Relaxed structures from a DFT study of a regular Si-O bond near the interface of SiO2 on the polar faces of Al0.25Ga0.75N

They can include metastable forms and reference structures, such as a clean host or a free molecule. Learned potentials proposed many of the starting structures, and made any amorphous part.

A reaction's end (Al20Ga59H8N75O74Si33), relaxed in r2SCAN:
269
Lattice="11.4786 0 0 -0.4415 11.4701 0 0.8757 -0.6175 24.9292" pbc="T T T"
N 2.268 8.837 0.436
N 8.468 7.176 0.485
N 4.592 11.053 0.573
N 9.372 4.154 0.67
N 6.213 4.892 0.736
N 3.266 5.715 0.707
N 0.129 6.443 0.686
N 5.396 7.926 0.671
N 1.003 3.392 0.835
N 10.724 9.56 0.828
N 7.752 10.316 0.82
N 1.84 0.406 0.858
N 10.342 1.132 0.915
N 7.192 1.899 0.854
N 4.099 2.699 0.952
Ga 8.002 5.404 1.241
Ga 10.263 7.71 1.219
Ga 4.064 9.292 1.203
Ga 6.761 0.079 1.331
Ga 3.709 0.845 1.288
Ga 11.123 4.697 1.322
Ga 1.889 7.028 1.251
Ga 7.188 8.51 1.293
Al 1.018 10.061 1.273
Al 0.561 1.655 1.445
Ga 8.979 2.389 1.388
Ga 2.752 3.977 1.419
Al 4.989 6.171 1.365
Al 9.453 10.852 1.414
Ga 5.879 3.167 1.488
N 7.997 5.449 3.227
N 1.938 7.015 3.238
N 10.24 7.722 3.197
N 7.12 8.485 3.24
N 4.069 9.226 3.205
N 1.065 9.984 3.188
N 6.735 0.09 3.282
N 3.688 0.856 3.268
N 0.591 1.649 3.308
N 8.936 2.409 3.33
N 11.134 4.693 3.268
N 4.97 6.22 3.265
N 9.407 10.797 3.288
N 5.872 3.208 3.4
N 2.771 4.002 3.352
Ga 10.744 9.504 3.844
Ga 1.913 0.33 3.861
Ga 10.286 1.129 3.905
Ga 7.172 1.876 3.948
Ga 4.083 2.655 3.93
Ga 0.994 3.44 3.933
Ga 9.355 4.213 3.906
Al 6.281 4.978 3.907
Al 3.225 5.753 3.898
Ga 0.132 6.484 3.857
Ga 8.476 7.223 3.869
Al 5.385 7.99 3.852
Al 2.345 8.761 3.866
Ga 7.622 10.276 3.89
Ga 4.533 11.021 3.9
N 1.894 0.344 5.809
N 10.274 1.124 5.838
N 6.28 4.977 5.803
N 3.19 5.765 5.803
N 0.152 6.456 5.832
N 8.476 7.247 5.819
N 5.367 8.03 5.765
N 2.362 8.742 5.792
N 10.73 9.518 5.792
N 7.574 10.314 5.844
N 7.147 1.846 5.884
N 4.07 2.653 5.872
N 0.956 3.453 5.865
N 9.402 4.222 5.853
N 4.55 11.01 5.869
Ga 0.571 1.63 6.447
Ga 8.936 2.407 6.435
Ga 2.743 3.967 6.445
Al 11.142 4.705 6.435
Al 1.889 6.995 6.418
Ga 10.257 7.739 6.42
Al 4.092 9.256 6.443
Ga 1.016 10.03 6.434
Ga 9.38 10.793 6.408
Al 6.717 0.093 6.454
Ga 3.654 0.846 6.465
Ga 5.853 3.191 6.476
Ga 8.035 5.466 6.496
Ga 4.968 6.25 6.495
Ga 7.132 8.509 6.467
N 6.706 0.117 8.345
N 11.14 4.682 8.319
N 1.892 6.984 8.327
N 9.372 10.792 8.339
N 3.616 0.891 8.427
N 0.596 1.593 8.393
N 8.927 2.399 8.356
N 5.815 3.23 8.432
N 2.772 3.932 8.386
N 7.985 5.444 8.448
N 10.221 7.758 8.359
N 7.088 8.483 8.429
N 4.121 9.229 8.363
N 1.012 10.092 8.4
N 5.017 6.246 8.491
Ga 10.257 1.117 8.941
Al 4.071 2.682 8.94
Ga 0.079 6.479 8.92
Al 1.889 0.37 9.01
Ga 7.158 1.911 9.004
Ga 0.99 3.41 9.009
Ga 9.372 4.18 8.999
Ga 3.229 5.699 9.038
Ga 2.328 8.779 8.96
Ga 10.694 9.534 8.987
Ga 7.595 10.289 8.958
Ga 4.517 11.041 9.001
Al 6.277 4.95 9.129
Ga 8.463 7.238 9.073
Al 5.383 8.009 9.135
N 4.04 2.713 10.79
N 11.59 6.513 10.841
N 10.251 1.14 10.859
N 7.212 1.916 10.949
N 9.395 4.12 10.914
N 2.292 8.735 10.935
N 10.684 9.563 10.934
N 7.611 10.302 10.873
N 1.889 0.386 10.958
N 0.956 3.342 10.954
N 3.16 5.738 11.034
N 8.483 7.233 11.016
N 4.488 11.023 10.979
N 6.28 4.925 11.092
N 5.327 8.071 11.107
Al 1.828 6.976 11.221
Ga 3.71 0.956 11.392
Ga 9.347 10.841 11.436
Ga 6.728 0.126 11.514
Al 0.498 1.592 11.503
Al 8.962 2.389 11.523
Ga 11.159 4.701 11.495
Ga 0.984 10.044 11.508
Ga 5.783 3.079 11.597
Ga 2.71 3.896 11.664
Ga 8.123 5.411 11.671
Ga 10.262 7.756 11.671
Ga 7.184 8.545 11.657
Al 3.962 9.325 11.704
Ga 4.951 6.225 11.793
O 5.171 2.039 13.069
O 11.683 1.125 13.183
O 9.225 2.197 13.232
H 2.759 3.745 13.181
O 11.406 5.18 13.228
H 10.514 7.913 13.187
O 6.927 -0.133 13.273
O 3.234 9.589 13.276
O 8.721 5.291 13.378
O 7.626 8.916 13.407
O 0.619 10.224 13.419
H 0.765 -0.28 13.531
O 5.025 6.091 13.619
O 9.123 11.094 13.654
H 11.421 9.64 13.799
Si 10.226 1.175 13.937
Si 7.562 10.407 13.998
Si 10.116 5.26 14.182
Si 5.3 2.225 14.684
Si 3.261 9.172 14.847
O 6.449 3.387 14.888
O 3.289 7.571 14.92
Si 4.24 6.272 15.018
O 3.808 2.579 15.223
O 10.244 4.014 15.207
O 3.145 5.089 15.233
O 10.144 6.567 15.18
O 4.655 9.787 15.326
O 5.715 0.927 15.537
O 10.602 1.478 15.477
O 7.151 10.523 15.559
O 1.235 3.161 15.679
Si 2.779 3.648 15.854
O 2.019 9.567 15.855
Si 11.137 2.95 16.002
O 7.872 5.523 15.976
Si 5.61 10.888 15.986
Si 7.23 4.01 16.169
O 5.216 6.445 16.34
Si 9.04 6.649 16.344
O 8.728 8.247 16.601
O 10.995 9.677 16.676
O 8.262 2.936 16.803
Si 1.069 9.412 17.173
O 6.077 4.188 17.3
O 3.031 3.75 17.428
Si 9.556 9.39 17.425
O 5.314 10.7 17.542
O 10.748 3.064 17.579
Si 5.719 5.71 17.723
O 9.597 6.164 17.787
O 8.643 10.701 17.77
O 1.142 7.956 17.936
Si 9.213 2.937 18.131
O 1.528 10.56 18.245
O 7.04 6.258 18.545
O 4.479 5.642 18.742
Si 3.216 4.621 18.758
O 10.019 8.908 18.908
O 9.098 1.57 18.961
O 1.927 5.572 18.965
Si 8.555 5.762 18.967
Si 5.574 -0.383 19.087
Si 8.607 0.046 19.122
O 8.718 4.148 19.107
O 4.605 0.918 19.21
Si 1.474 7.088 19.292
O 7.056 0.066 19.502
Si 1.801 -0.335 19.762
O 3.488 3.474 19.849
O 2.172 1.229 19.929
O 4.6 9.741 19.855
O 2.688 7.868 20.022
Si 3.652 1.893 20.111
O 11.326 10.874 20.229
O 9.018 6.496 20.324
O 11.69 6.85 20.309
Si 10.113 9.823 20.255
O 8.819 10.758 20.397
Si 3.375 9.145 20.742
O 2.296 10.347 20.815
Si 10.307 7.103 21.1
O 10.226 8.695 21.383
O 4.326 1.929 21.572
O 5.755 -0.253 22.1
O 3.673 8.68 22.278
Si 5.236 1.161 22.632
O 10.161 6.441 22.61
O 6.169 8.625 23.138
O 5.335 4.169 23.229
O 1.555 7.306 23.216
O 11.486 4.239 23.277
O 2.739 4.702 23.325
O 6.443 1.925 23.404
O 10.165 1.906 23.368
O 8.768 4.103 23.361
O 7.405 6.25 23.384
O 1.531 0.882 23.481
O 4.681 6.595 23.52
O 8.748 8.325 23.529
Si 2.682 8.384 23.546
Ga 5.997 10.356 23.52
O 8.18 -0.568 23.551
O 10.32 10.354 23.609
Ga 7.009 3.716 23.723
Ga 1.17 5.567 23.66
Si 8.962 6.741 23.67
O 1.969 9.861 23.653
O 4.114 0.642 23.763
Si 10.192 3.451 23.781
Si 4.189 5.068 23.832
Si 6.147 7.225 23.821
Ga 11.263 0.596 23.862
Si 2.689 -0.061 24.026
Si 8.846 9.853 23.976
H 1.91 2.764 24.738
H 11.548 9.035 24.736
H 8.023 1.257 24.758
H 5.068 2.136 24.869

A reaction's end (Al20Ga59H8N75O74Si33), relaxed in r2SCAN:
269
Lattice="11.4786 0 0 -0.4415 11.4701 0 0.8757 -0.6175 24.9292" pbc="T T T"
N 8.498 7.171 0.51
N 2.31 8.832 0.451
N 4.647 11.071 0.566
N 9.432 4.151 0.67
N 6.261 4.895 0.734
N 3.321 5.714 0.708
N 0.18 6.433 0.706
N 5.431 7.949 0.676
N 7.258 1.908 0.847
N 1.066 3.39 0.84
N 10.771 9.557 0.845
N 7.809 10.346 0.85
N 1.903 0.416 0.88
N 10.407 1.127 0.916
N 4.166 2.694 0.935
Ga 10.319 7.706 1.231
Ga 4.114 9.314 1.209
Ga 6.811 0.095 1.339
Ga 3.775 0.849 1.299
Ga 11.184 4.689 1.338
Ga 8.057 5.393 1.25
Ga 1.945 7.025 1.262
Ga 7.237 8.53 1.304
Al 1.073 10.064 1.281
Ga 9.049 2.387 1.397
Ga 2.822 3.97 1.413
Al 5.048 6.18 1.361
Al 9.518 10.856 1.437
Al 0.623 1.658 1.459
Ga 5.943 3.169 1.483
N 8.098 5.441 3.231
N 2.032 7.014 3.241
N 10.338 7.72 3.208
N 7.221 8.486 3.248
N 4.165 9.232 3.209
N 1.158 9.983 3.193
N 6.833 0.094 3.288
N 3.784 0.856 3.273
N 0.683 1.647 3.318
N 9.038 2.403 3.339
N 2.868 3.996 3.346
N 11.231 4.686 3.281
N 5.067 6.219 3.262
N 9.511 10.797 3.306
N 5.971 3.202 3.392
Al 5.486 7.991 3.848
Ga 2.01 0.328 3.866
Ga 10.388 1.125 3.932
Ga 4.186 2.653 3.93
Ga 1.096 3.435 3.944
Ga 9.457 4.205 3.923
Al 6.385 4.97 3.899
Al 3.322 5.75 3.889
Ga 0.231 6.48 3.866
Ga 8.581 7.216 3.874
Al 2.444 8.762 3.868
Ga 10.847 9.501 3.86
Ga 7.726 10.28 3.895
Ga 4.636 11.026 3.907
Ga 7.276 1.876 3.956
N 2.028 0.337 5.81
N 6.423 4.957 5.789
N 3.315 5.76 5.787
N 0.289 6.45 5.837
N 8.625 7.231 5.825
N 5.511 8.024 5.756
N 2.498 8.741 5.789
N 10.873 9.511 5.807
N 7.725 10.313 5.845
N 10.415 1.114 5.864
N 7.292 1.839 5.891
N 4.209 2.65 5.869
N 1.087 3.445 5.876
N 9.539 4.207 5.87
N 4.697 11.012 5.87
Ga 2.88 3.962 6.437
Al 11.281 4.704 6.449
Ga 5.103 6.228 6.448
Al 2.027 6.996 6.419
Ga 10.409 7.734 6.44
Ga 7.289 8.508 6.445
Al 4.236 9.256 6.426
Ga 9.531 10.781 6.44
Al 6.874 0.085 6.461
Ga 3.789 0.841 6.461
Ga 0.718 1.62 6.47
Ga 9.079 2.393 6.464
Ga 5.996 3.177 6.477
Ga 8.172 5.451 6.499
Ga 1.162 10.028 6.453
N 11.302 4.689 8.335
N 2.06 6.991 8.329
N 4.314 9.228 8.331
N 6.917 0.099 8.354
N 3.789 0.884 8.408
N 0.787 1.582 8.415
N 9.105 2.374 8.39
N 5.993 3.201 8.437
N 2.942 3.929 8.369
N 5.183 6.204 8.416
N 10.416 7.754 8.382
N 7.298 8.478 8.399
N 1.206 10.087 8.416
N 9.57 10.768 8.377
N 8.15 5.418 8.458
Al 4.234 2.668 8.924
Ga 10.456 1.097 8.977
Ga 7.334 1.886 9.034
Ga 1.163 3.416 9.002
Ga 9.548 4.156 9.02
Ga 3.398 5.7 9.007
Ga 0.266 6.476 8.963
Ga 8.66 7.215 9.041
Al 5.584 7.957 9
Ga 2.533 8.784 8.967
Ga 10.913 9.524 9.048
Ga 7.798 10.273 8.992
Ga 4.708 11.059 8.974
Al 2.088 0.356 9.06
Al 6.427 4.931 9.113
N 4.213 2.708 10.76
N 10.491 1.113 10.887
N 1.15 3.383 10.931
N 9.58 4.083 10.94
N 0.333 6.522 10.903
N 5.597 7.952 10.889
N 2.606 8.745 10.943
N 7.865 10.25 10.947
N 4.732 11.05 10.916
N 2.124 0.374 11.013
N 7.397 1.881 11.009
N 3.349 5.751 10.985
N 8.704 7.189 10.988
N 10.971 9.54 10.996
N 6.417 4.899 11.096
Al 2.059 7.015 11.239
Ga 3.945 0.962 11.501
Al 0.754 1.628 11.516
Ga 11.344 4.699 11.539
Ga 7.372 8.458 11.483
Al 4.355 9.269 11.469
Ga 9.63 10.81 11.513
Ga 6.96 0.082 11.584
Al 9.175 2.335 11.555
Ga 5.933 3.041 11.565
Ga 2.905 3.917 11.612
Ga 8.273 5.366 11.608
Ga 10.476 7.75 11.713
Ga 1.278 10.02 11.664
Ga 5.091 6.226 11.775
O 5.078 1.855 13.023
H 2.984 3.891 13.129
O 4.753 9.337 13.129
O 0.554 1.543 13.226
O 9.374 1.981 13.239
H 10.417 7.898 13.24
O 7.156 -0.329 13.343
O 11.351 5.172 13.289
O 8.646 5.281 13.369
O 1.427 9.536 13.429
O 7.211 8.555 13.505
O 9.861 11.042 13.522
O 4.961 6.307 13.644
Si 10.616 1.229 13.909
H 6.992 7.685 13.886
Si 6.077 9.794 13.895
H 10.432 10.378 13.944
Si 10.033 5.234 14.196
Si 5.073 2.237 14.627
O 6.245 3.386 14.732
O 3.13 7.863 14.727
Si 2.349 9.296 14.728
O 3.294 10.612 14.925
Si 4.026 6.527 14.968
O 3.606 2.751 15.081
O 10.062 3.966 15.199
O 2.961 5.301 15.186
O 9.996 6.525 15.216
O 10.748 1.466 15.498
O 5.78 9.91 15.471
O 5.445 0.987 15.587
O 1.071 3.409 15.761
Si 2.635 3.833 15.803
O 7.613 5.561 15.834
Si 4.559 10.927 15.876
Si 11.013 2.992 16.046
Si 6.965 4.058 16.031
O 1.479 9.27 16.071
Si 8.808 6.6 16.296
O 4.91 6.645 16.378
O 8.367 8.169 16.475
O 7.99 2.999 16.685
O 10.557 9.685 16.711
O 5.767 4.283 17.099
Si 0.556 9.361 17.349
Si 9.096 9.35 17.329
O 2.966 3.824 17.369
O 4.178 10.623 17.393
O 8.142 10.647 17.508
O 10.464 3.035 17.583
Si 5.423 5.761 17.677
O 9.305 6.121 17.758
Si 8.893 2.911 18.035
O 0.628 7.934 18.129
O 1.043 10.55 18.366
O 6.771 6.239 18.5
Si 8.101 -0.007 18.849
O 8.652 1.502 18.769
Si 2.962 4.607 18.762
O 4.254 5.596 18.782
O 9.489 8.897 18.839
Si 4.961 -0.392 18.899
O 1.645 5.539 18.916
Si 8.265 5.707 18.936
O 6.516 -0.027 18.973
O 8.395 4.089 19.047
O 4.15 0.981 19.158
Si 1.164 7.02 19.355
O 4.129 9.822 19.849
Si 1.333 -0.412 19.913
O 3.04 3.429 19.862
O 2.442 7.748 20.027
O 1.828 1.109 20.201
Si 3.284 1.87 20.2
Si 9.58 9.818 20.182
O 8.251 10.729 20.177
O 8.751 6.382 20.315
O 10.809 10.867 20.277
O 11.425 6.805 20.406
Si 3.008 9.08 20.747
O 1.766 10.115 20.897
Si 9.997 7.076 21.085
O 9.737 8.667 21.29
O 4.178 1.915 21.552
O 5.782 -0.208 22.03
O 3.545 8.659 22.225
Si 5.193 1.181 22.566
O 10.014 6.445 22.595
O 6.103 8.657 23.129
O 5.364 4.23 23.192
O 6.396 1.962 23.335
O 11.475 4.282 23.251
O 2.759 4.703 23.336
O 1.514 7.312 23.277
O 10.224 1.903 23.369
O 8.78 4.075 23.375
O 7.365 6.252 23.41
O 8.211 -0.563 23.544
O 1.57 0.869 23.492
O 4.652 6.636 23.541
Ga 6.016 10.406 23.473
O 8.679 8.327 23.632
Si 2.673 8.365 23.578
O 10.342 10.331 23.595
O 4.147 0.607 23.742
Ga 7.014 3.726 23.711
Ga 1.189 5.559 23.679
Si 8.912 6.742 23.727
O 1.981 9.849 23.725
Si 10.219 3.45 23.781
Si 4.21 5.088 23.835
Si 6.128 7.263 23.829
Ga 11.302 0.574 23.866
Si 8.869 9.863 24.008
Si 2.723 -0.069 24.054
H 1.967 2.759 24.744
H 8.11 1.261 24.75
H 5.147 2.113 24.85
H 11.596 9.029 24.753

A reaction's end (Al20Ga59H8N75O74Si33), relaxed in HSE06:
269
Lattice="11.4786 0 0 -0.4415 11.4701 0 0.8757 -0.6175 24.9292" pbc="T T T"
N 2.265 8.842 0.438
N 8.459 7.19 0.493
N 4.584 11.059 0.584
N 9.361 4.162 0.674
N 6.203 4.895 0.735
N 3.259 5.718 0.706
N 0.123 6.448 0.691
N 5.391 7.93 0.678
N 0.994 3.395 0.843
N 10.718 9.565 0.834
N 7.741 10.319 0.832
N 1.834 0.409 0.866
N 10.33 1.142 0.926
N 7.18 1.906 0.862
N 4.09 2.699 0.954
Ga 7.989 5.412 1.238
Ga 1.883 7.033 1.249
Ga 10.257 7.715 1.223
Ga 4.056 9.296 1.204
Ga 6.752 0.086 1.34
Ga 3.702 0.849 1.299
Ga 11.113 4.701 1.324
Ga 7.178 8.514 1.301
Al 1.012 10.063 1.275
Ga 8.966 2.399 1.393
Ga 2.745 3.979 1.417
Al 4.98 6.174 1.364
Al 9.445 10.858 1.415
Al 0.551 1.658 1.452
Ga 5.866 3.173 1.492
N 7.982 5.452 3.224
N 1.925 7.015 3.235
N 10.226 7.722 3.197
N 7.106 8.487 3.243
N 4.057 9.228 3.204
N 1.053 9.985 3.189
N 6.719 0.093 3.288
N 3.676 0.858 3.274
N 0.578 1.65 3.313
N 8.919 2.412 3.333
N 2.758 4.003 3.35
N 11.119 4.695 3.268
N 4.956 6.221 3.264
N 9.392 10.799 3.287
N 5.856 3.21 3.402
Al 5.37 7.99 3.85
Ga 10.728 9.504 3.837
Ga 1.9 0.331 3.86
Ga 10.269 1.13 3.899
Ga 4.069 2.658 3.933
Ga 0.981 3.446 3.93
Ga 9.34 4.216 3.904
Al 6.267 4.979 3.906
Al 3.211 5.754 3.896
Ga 0.118 6.485 3.855
Ga 8.461 7.223 3.869
Al 2.333 8.758 3.862
Ga 7.606 10.278 3.889
Ga 4.518 11.021 3.901
Ga 7.155 1.878 3.951
N 1.876 0.344 5.808
N 10.252 1.122 5.83
N 9.382 4.222 5.849
N 6.263 4.974 5.799
N 3.174 5.76 5.799
N 0.133 6.456 5.827
N 8.458 7.244 5.816
N 5.35 8.026 5.76
N 2.343 8.738 5.784
N 10.706 9.516 5.781
N 7.554 10.313 5.841
N 7.126 1.845 5.885
N 4.052 2.651 5.875
N 0.939 3.454 5.86
N 4.528 11.008 5.868
Ga 0.546 1.633 6.431
Ga 8.916 2.407 6.428
Ga 2.724 3.966 6.444
Al 11.123 4.705 6.429
Al 1.872 6.989 6.409
Ga 10.238 7.739 6.415
Al 4.074 9.25 6.431
Ga 0.992 10.025 6.415
Ga 9.359 10.791 6.401
Al 6.696 0.09 6.452
Ga 3.635 0.844 6.465
Ga 5.832 3.192 6.476
Ga 8.016 5.465 6.493
Ga 4.95 6.246 6.487
Ga 7.114 8.508 6.46
N 6.676 0.11 8.343
N 8.9 2.399 8.346
N 11.116 4.678 8.311
N 1.873 6.975 8.316
N 4.099 9.217 8.347
N 9.345 10.786 8.33
N 3.593 0.882 8.435
N 0.56 1.596 8.372
N 5.793 3.23 8.433
N 2.753 3.928 8.385
N 7.963 5.44 8.443
N 10.198 7.755 8.351
N 7.069 8.479 8.418
N 0.978 10.082 8.372
N 4.996 6.236 8.478
Ga 10.223 1.112 8.925
Al 4.052 2.684 8.94
Ga 0.057 6.476 8.908
Ga 2.299 8.776 8.931
Al 1.841 0.36 8.965
Ga 7.134 1.906 8.993
Ga 0.967 3.408 8.995
Ga 9.348 4.176 8.994
Ga 3.211 5.698 9.035
Ga 10.665 9.529 8.985
Ga 7.57 10.285 8.952
Ga 4.494 11.014 8.992
Al 6.258 4.951 9.134
Ga 8.442 7.232 9.066
Al 5.366 7.995 9.115
N 10.208 1.132 10.838
N 4.024 2.692 10.8
N 11.57 6.509 10.822
N 1.824 0.375 10.895
N 7.185 1.903 10.928
N 0.932 3.339 10.936
N 9.371 4.117 10.91
N 2.253 8.737 10.888
N 10.651 9.563 10.934
N 7.577 10.303 10.866
N 3.14 5.738 11.03
N 8.46 7.23 11.004
N 4.435 10.983 10.994
N 6.26 4.929 11.103
N 5.314 8.046 11.071
Al 1.803 6.977 11.204
Ga 3.63 0.915 11.254
Ga 9.314 10.836 11.443
Ga 6.686 0.122 11.505
Al 0.453 1.59 11.457
Al 8.932 2.383 11.508
Ga 11.139 4.702 11.485
Ga 0.949 10.035 11.483
Ga 5.778 3.081 11.597
Ga 7.16 8.541 11.632
Ga 2.684 3.89 11.655
Ga 8.114 5.415 11.68
Ga 10.239 7.75 11.676
Al 3.932 9.239 11.679
Ga 4.928 6.227 11.806
O 11.638 1.125 13.132
O 5.294 2.162 13.128
O 9.2 2.205 13.217
H 2.742 3.754 13.178
O 11.42 5.19 13.208
H 10.49 7.874 13.188
O 6.86 -0.134 13.263
O 3.224 9.102 13.278
O 8.75 5.326 13.379
O 7.57 8.924 13.383
O 0.724 10.349 13.366
H 0.826 -0.18 13.496
O 4.974 6.225 13.644
O 9.046 11.113 13.652
Si 10.196 1.174 13.912
Si 7.492 10.406 13.983
Si 10.145 5.273 14.18
H 0.979 9.911 14.201
Si 5.382 2.357 14.722
Si 3.287 9.141 14.89
O 6.481 3.545 14.958
Si 4.358 6.284 15.13
O 3.867 2.67 15.215
O 10.295 4.013 15.184
O 3.152 5.188 15.245
O 10.196 6.555 15.205
O 4.325 10.313 15.172
O 10.645 1.481 15.432
O 3.673 7.708 15.444
O 7.002 10.46 15.527
O 5.885 1.131 15.643
O 1.287 3.187 15.645
O 1.85 9.447 15.689
Si 2.813 3.717 15.833
Si 11.191 2.945 15.963
Si 5.527 11.029 15.956
O 7.97 5.486 16.062
Si 7.32 3.991 16.258
O 5.4 6.205 16.391
Si 9.105 6.63 16.379
O 8.715 8.211 16.591
O 10.961 9.646 16.689
O 8.377 2.889 16.785
Si 1.03 9.355 17.127
O 3.078 3.793 17.405
Si 9.521 9.356 17.416
O 6.256 4.069 17.487
O 5.223 10.666 17.486
O 10.842 3.021 17.551
O 8.632 10.682 17.73
Si 5.829 5.587 17.838
O 9.679 6.194 17.83
O 1.142 7.932 17.931
Si 9.315 2.898 18.117
O 1.566 10.523 18.139
O 7.123 6.2 18.643
Si 3.244 4.607 18.765
O 4.546 5.575 18.805
O 9.164 1.536 18.949
O 9.95 8.857 18.898
Si 5.568 -0.397 19.037
O 1.963 5.566 18.962
Si 8.657 5.726 19
Si 8.619 0.031 19.081
O 8.854 4.116 19.094
O 4.616 0.909 19.189
Si 1.51 7.077 19.288
O 7.059 0.06 19.404
Si 1.802 -0.383 19.663
O 3.449 3.431 19.832
O 2.172 1.175 19.859
O 4.619 9.749 19.852
O 2.753 7.841 19.976
Si 3.638 1.856 20.084
O 11.317 10.831 20.089
Si 10.097 9.798 20.214
O 11.753 6.869 20.342
O 9.107 6.435 20.371
O 8.809 10.739 20.365
Si 3.388 9.131 20.713
O 2.266 10.291 20.732
Si 10.363 7.108 21.13
O 10.249 8.703 21.368
O 4.29 1.893 21.554
O 5.76 -0.242 22.113
O 3.656 8.686 22.259
Si 5.216 1.165 22.627
O 10.195 6.482 22.654
O 5.341 4.209 23.213
O 1.564 7.309 23.227
O 6.156 8.637 23.16
O 11.478 4.249 23.287
O 2.741 4.716 23.329
O 6.407 1.949 23.398
O 10.166 1.919 23.377
O 8.762 4.109 23.367
O 7.411 6.27 23.391
O 1.523 0.881 23.504
O 4.676 6.616 23.534
O 8.738 8.345 23.53
Si 2.686 8.39 23.543
Ga 5.995 10.368 23.533
O 8.176 -0.555 23.574
O 10.311 10.363 23.641
Ga 7 3.728 23.718
Ga 1.171 5.571 23.667
Si 8.965 6.765 23.681
O 1.979 9.867 23.656
O 4.104 0.645 23.765
Si 10.185 3.463 23.787
Si 4.19 5.085 23.832
Si 6.148 7.234 23.831
Ga 11.254 0.606 23.876
Si 2.685 -0.057 24.039
Si 8.837 9.863 23.995
H 1.897 2.757 24.748
H 11.542 9.045 24.744
H 8.014 1.259 24.768
H 5.064 2.125 24.872
